Simulation summary

Cu2TeI5Br (P1) by r²SCAN+rVV10 → energy of mixing from Cu2TeBr6 and Cu2TeI6 in the R-3 structure 3.245 meV/atom